Calculated properties

* dissociation of adsorbed SiFI₃ into SiI₃* and F* on Si-terminated C54 TiSi₂(111): RPBE//rev-vdW-DF2 (remark: the path may rise further; only an estimate, as no saddle converged; further bonds break past the saddle; the reactant is unbound in this method, so this means little) E$_{TS}$ − E$_{IS}$, with the adsorbed reactant as initial state 0.36 eV
* gaseous Ru(OAc)⁺, triplet, cation of: (acetato)ruthenium: ωB97X-D3(BJ) Ru Hirshfeld charge 0.91 e, Hirshfeld charge on the acetato ligand 0.10 e, Hirshfeld N$_{α}$ − N$_{β}$ for the Ru atom 1.93, Hirshfeld spin population on the acetato ligand 0.07
* otherwise clean silicon (001)-(2×1) surface whose top atomic layer is germanium, reaction SiCl2* → SiCl* + Cl* (decomposition of an adsorbed fragment; the group's Cl moves to a surface Ge atom that is bonded to its site) bridging neighbouring atoms of two dimers in one row (Ge and Ge), lateral cell area of 2.36 nm²: HSE06-D3(BJ)//r2SCAN+rVV10 (remark: not checked against measurements; the reference surface relaxed to a lower form) ΔE$_{rxn}$ 0.06 eV
* splitting of an adsorbed H$_{2}$ molecule into 2 H adatoms on C-precovered Mo(321), C coverage 7.2 nm⁻², lateral cell area: 1.11 nm²: r2SCAN+rVV10//rev-vdW-DF2 (remark: not checked against measurements; the surface itself rearranges) ΔE$_{rxn}$ (species adsorbed separately) -0.92 eV
* B-Ta$_{2}$O$_{5}$, interstitial aluminum: hybrid DFT (HSE06) (remark: a lower state may be missing; the host's gap is unsure; this method missed its lab check) (+2/+3) defect level above the top of the valence band 4.26 eV, (+2/+3) defect level below the bottom of the conduction band 0.50 eV
* GB diffusion of Ga in the Σ5 (210)[001] symmetric tilt GB of fcc Al: RPBE (remark: the same calculation in r2SCAN missed its lab check) Arrhenius activation energy for diffusion along [001], including any point-defect formation term 0.54 eV, Arrhenius activation energy for diffusion along [1-20], including any point-defect formation term 0.79 eV
* the gas-phase reaction Si(NMe2)(OMe)3 → SiH(OMe)3 + MeN=CH2: ωB97M(2)//PBE0-D3(BJ) (remark: not checked against measurements; a structure keeps a stray imaginary mode) Δ‡H at 298 K (one step) 332.1 kJ mol⁻¹
* bare, unpassivated (110) RuAl, W atom (in F4W; bonded to 4 F, and to Ru of the surface) of reacted WF6 (split into F4W (on Al and Ru) and 2 × F (on Al and Ru)), θ = 1.00 nm⁻²: r2SCAN ΔSCF on r2SCAN+rVV10 geometries (remark: not checked against measurements; other products may be lower; less sure for a transition metal in a compound) W 4f7/2 CLS relative to W coordinated to 6 F in an isolated WF$_{6}$ molecule, with the pre-adsorption surface work function added -7.49 eV, initial-state W 4f7/2 binding energy shift (vs. W bound to 6 F in gaseous WF$_{6}$, work function of the adsorbate-free surface added) -3.15 eV, relaxation contribution to the W 4f7/2 chemical shift relative to W bonded to 6 F in the free WF$_{6}$ molecule, after addition of the adsorbate-free substrate's work function -4.34 eV
* zircon (ZrSiO$_{4}$), antimony at the zirconium position, Δμ$_{i}$ = 0 for all elements, relative to the elemental phases: r2SCAN with HSE06 band edges (remark: not checked against measurements) defect formation energy E^f for a mid-gap Fermi level 8.88 eV, most stable charge state with the Fermi level at midgap -1 e
* *SiH$_{2}$ → *SiH + *H on TaSi$_{2}$(10-12) (Si-terminated): optB88-vdW//rev-vdW-DF2 (remark: the same calculation in rev-vdW-DF2 missed its lab check) E$_{TS}$ − E$_{IS}$, with the adsorbed reactant as initial state 0.04 eV
* Σ3 (11-1)/(-1-15) [1-10] asymmetric tilt GB in bcc Ta: DFT-PBEsol (remark: not checked against measurements) work of separation of the interface 5.35 J m⁻²
* otherwise H-covered 4H-SiC(0001) with bilayer steps, reaction H2(g) + Cl* → H* + HCl(g) (exchange with a surface group; the two bonds swap partners) at a surface C atom at a step's edge, a neighbouring C bears H, 2.62 nm² cell: r2SCAN+rVV10 ZPE shift of the initial-state adsorption energy (before reaction) 0.05 eV
* neutral loss of CO on electron ionization of gaseous TaF$_{5}$(CO) (products: TaF$_{5}$⁺ + CO + 2 e⁻): ωB97M-V//ωB97X-D3(BJ) (remark: not checked against measurements) thermodynamic threshold energy at 0 K 13.74 eV
* clean Ru(0001) surface, reaction MoO2Cl2 → MoOCl2* + O* at a full inhibitor layer of ethanol (bound by EtOH → C2H5O* + ½ H2; 5.7 per nm²), less one molecule per cell,, slab cell with a surface area of 1.57 nm²: optB88-vdW//r2SCAN+rVV10 (remark: not checked against measurements; its electronic state is in doubt; the inhibitors move aside, over an unknown barrier) adsorbed-product state energy with respect to the isolated reactants -2.44 eV
* a-MoO$_{3}$ surface (4.1 OH nm⁻²) representing the native oxide of molybdenum, tricarbonyl(trimethylenemethane)ruthenium adsorbed on a full inhibitor layer of (dimethylamino)trimethylsilane (bound by SiMe3(NMe2) + H* → SiC3H9* + C2H7N; 2.7 per nm²), less one molecule per cell,, slab cell with a surface area of 1.46 nm²: r2SCAN+rVV10 (remark: not checked against measurements; a structure isn't fully relaxed; one patch of a glass that a learned potential made) energy of molecular adsorption, with negative values meaning bound -0.90 eV
* O-enriched TiN(001)/monoclinic HfO$_{2}$(010)/TiN(001) heterostructure (O excess of 3.7 nm⁻²), Ti atom (bonded to 5 N at 2.00 to 2.19 Å and 1 F at 2.21 Å; bonded to the added F; in the electrode's outer plane) at F on O's site (2.0 Å into the monoclinic HfO2(010) from the electrode's outer plane) in a stack: LAK ΔSCF on r2SCAN geometries (remark: atoms' shifts narrowly missed their lab check; one small model of the interface) Ti 2p3/2 XPS peak position in binding energy (E$_{F}$ = 0, calibrated to one measured peak) 455.19 eV, Ti 2p binding energy shift with respect to the average peak position within the electrode without the defect 0.36 eV
* clean W(110) surface, reaction Mo(NMe2)4 → Mo(NMe2)3* + NMe2* (Mo(NMe2)4 = tetrakis(dimethylamido)molybdenum) at a full inhibitor layer of aniline (bound by aniline → C6H6N* + ½ H2; 2.0 per nm²), slab cell with a surface area of 1.48 nm²: rev-vdW-DF2//r2SCAN+rVV10 (remark: not checked against measurements; its electronic state is in doubt) apparent activation energy relative to the separated reactants 1.29 eV, activation energy from the adsorbed state 2.12 eV, change in transition-state energy on inhibition, inhibited minus uninhibited, most favourable site on each surface 5.53 eV
* O-transfer channel of the gas-phase MoOCl$_{3}$ + CO reaction leading to MoCl$_{3}$ + CO$_{2}$: PW6B95-D3(BJ)//ωB97X-D3(BJ) (remark: the same calculation in ωB97M-V missed its lab check on transition metals' reaction enthalpies) enthalpy of reaction at 298 K 26.3 kJ mol⁻¹
* α-cristobalite SiO$_{2}$(101) surface with a single-silanol density of 4.9 nm⁻², reaction O-Hf(NEtMe)3* + N2H4 → O-Hf(NEtMe)2(NHNH2)* + HNEtMe (co-reactant's ligand exchange; following O-H* + Hf(NEtMe)4 → O-Hf(NEtMe)3* + HNEtMe; the grafted Hf is bonded to one O and one OH of the surface), lateral cell area of 1.63 nm²: transition-state theory on ωB97M-V//r2SCAN+rVV10 (remark: r2SCAN+rVV10 missed its lab check on barriers; a barrierless path may exist; a higher saddle may lie on the way; a lower path may exist) log10 k (s⁻¹) for barrier crossing from the adsorbed state, 400 °C 3.8
* sodium–silver neutral-atom pair in isolation, lowest electronic state identified: scalar-relativistic r2SCAN HOMO level at 0.2 Å separation -5.51 eV, HOMO level at 0.25 Å separation -5.34 eV, HOMO level at 0.3 Å separation -5.23 eV, HOMO level at 0.35 Å separation -5.09 eV, HOMO level at 0.4 Å separation -4.90 eV, HOMO level at 0.45 Å separation -5.07 eV
* β-Si$_{3}$N$_{4}$ (0001) facet functionalized with NH$_{2}$ at 6.0/nm² and NH at 6.0/nm², surface N atom (bonded to 2 Si, and to Hf of the adsorbate; 1.5 Å below the adsorbate-free surface's top heavy atom) beside the adsorbed product of the step Hf-N-H* + SiH2Cl2 → Hf-N-SiH2Cl* + HCl (earlier: HfCl4 binds at N-H and loses Cl as HCl, then NH3 replaces the grafted group's Cl with NH2, releasing HCl (three times)), θ = 0.67 nm⁻²: r2SCAN+rVV10 (remark: the product may have lower forms) r(N-Si) 1.69 Å, surface–adsorbate N–Hf bond length 2.14 Å
* InGaZnO$_{4}$ (amorphous, low density, 5.53 g/cm³), Zn atom (bonded to 4 O; 3.24 Å from the defect) at interstitial H (charge -1; as H on metal; nearest metals Zn at 1.7 Å, Ga at 1.8 Å, Zn at 2.2 Å, Ga at 2.9 Å and Ga at 3.1 Å): DFT (r2SCAN) (remark: such values missed their lab check; a learned potential made the glass; usually not the lowest form at this charge) ⁶⁷Zn quadrupolar coupling constant C_Q 29.8 MHz, EFG tensor asymmetry 0.24
* dangling bond of Ge3≡Ge• type near the Ge(001)/SiO$_{2}$ interface, 1.1 Å into the Ge from interface 2, total charge 0, reaction: Ge• + H2 → Ge-H + H: DFT (r2SCAN) (remark: one path at one site in one model; the end was held apart, and is no minimum; a doubtful saddle; no saddle lies above both ends; only H's modes are counted; not checked against measurements) vibrational zero-point term in the forward activation barrier for ¹H -0.094 eV, ZPE(TS) − ZPE(initial state), D isotope -0.067 eV, ΔZPE‡_rev (H) 0.000 eV, zero-point energy correction to the reverse barrier for deuterium 0.000 eV, ZPE correction to the reaction energy (H) -0.094 eV, difference in zero-point energy between products and reactants, with deuterium -0.067 eV
* forward reaction of the aqueous equilibrium H$_{2}$O$_{2}$ + [B(OH)$_{4}$]⁻ ⇌ H$_{2}$O + [B(OH)$_{3}$(OOH)]⁻, in pure water, 1 M undissociated molecules, continuum solvation only: ωB97M-V/SMD//B3LYP-D4 (remark: checked against only a few measurements) Gibbs free energy of reaction at 25 °C -12.8 kJ mol⁻¹, change in electronic energy on reaction -23.8 kJ mol⁻¹
* bare Cu(111), reaction Hf(MeCp)2Me(OMe) → Hf(MeCp)2(OMe)* + Me* (Hf(MeCp)2Me(OMe) = methoxo(methyl)bis(methylcyclopentadienyl)hafnium) at a full inhibitor layer of acetic acid (bound by AcOH → C2H3O2* + ½ H2; 6.7 per nm²), 1.48 nm² cell, gas at 10 Pa: transition-state theory on rev-vdW-DF2//r2SCAN+rVV10 (remark: not checked against measurements; a higher saddle may lie on the way; a lower path may exist; an unconfirmed saddle; its electronic state is in doubt; the inhibitors move aside, over an unknown barrier; with estimated vibrations) log10 of the first-order rate constant for reaction of the adsorbed species, in s⁻¹, at 250 °C -14.9
* ligand-exchange equilibrium [Sn(H$_{2}$O)$_{5}$]²⁺ + C$_{3}$H$_{4}$N$_{2}$ ⇌ [Sn(C$_{3}$H$_{4}$N$_{2}$)(H$_{2}$O)$_{3}$]²⁺ + 2 H$_{2}$O in water, ligand, in any protonation state: pyrazole: r2SCAN-D4/SMD//B3LYP-D4 with no outer waters (remark: the same calculation in ωB97M-V/SMD missed its lab check; the method's mean absolute error on like measurements is 8.8 log units) base-10 logarithm of the binding constant K at 25 °C 1.5
* pristine (100) surface of TiN, bis(ethylcyclopentadienyl)ruthenium adsorbed on a full inhibitor layer of benzenethiol (bound by PhSH → C6H5S* + ½ H2; 2.8 per nm²), slab cell with a surface area of 1.78 nm²: transition-state theory on r2SCAN+rVV10 (remark: not checked against measurements; with estimated vibrations) Arrhenius activation energy of molecular desorption at 250 °C 0.70 eV, log10 of the prefactor of molecular desorption in s⁻¹ at 250 °C 18.2, log10 of the molecular desorption rate constant in s⁻¹ at 150 °C 9.9, log10 of the molecular desorption rate constant in s⁻¹ at 250 °C 11.5, log10 of the molecular desorption rate constant in s⁻¹ at 350 °C 12.6
* Ir (Fm-3m), free-standing 0.68 nm thick (110) film, 5 atomic layers, with 9.5 F atoms/nm² adsorbed in an ordered layer on the top face: DFT (r2SCAN) (remark: magnetic here, unlike the bulk, perhaps spuriously; functionals differ widely on its moments) N(E$_{F}$) per atom of the conductor 0.998 states/(eV atom)
* TiO$_{2}$ (structure type: anatase), (001) film, -3% epitaxial strain, I41/amd structure: r2SCAN+rVV10 (remark: not checked against measurements) average Ti bond length 1.924 Å, shortest bond distance involving titanium 1.893 Å, ECoN(Ti) 5.8, maximum Ti displacement from the ideal position 0.00 Å, maximum O displacement from the ideal position 0.06 Å
* Cl_O defect in amorphous In$_{2}$O$_{3}$, fourfold oxygen site, In–O bonds of 2.12, 2.15, 2.17 and 2.47 Å before substitution, ε$_{F}$ at the CBM, ½Cl$_{2}$ and ½O$_{2}$ as references: HSE06 (relaxed in HSE06) (remark: a learned potential made the glass; not checked against measurements; one site in one model) ΔE$_{f}$ (charge +1) 1.02 eV
* elementary step *SiClOC(CH$_{3}$)(CHC(CH$_{3}$)(O)) → *acac + *SiCl over IrSi(011) (Si-terminated, cell with b < a < c), acac: acetylacetonate: RPBE//rev-vdW-DF2 (remark: not checked against measurements) ΔE$_{rxn}$ (species adsorbed separately) 0.74 eV
* ordered Hf$_{0.5}$Zr$_{0.5}$O$_{2}$ (Pc), silicon at the hafnium position neighboring interstitial hydrogen, polar orthorhombic phase, Hf and Zr in alternate (001) planes, charge +1, atom: O with 1 H at 0.98 Å, 1 Si at 1.81 Å, 1 Zr at 2.58 Å and 1 Hf at 2.64 Å, 1.0 Å from the defect: PBEsol ΔSCF on r2SCAN geometries (remark: such values missed their lab check) O 1s core-level shift relative to the same site in the perfect crystal 1.91 eV, O 1s XPS chemical shift vs. the mean of all oxygen sites in the defect-free crystal 1.69 eV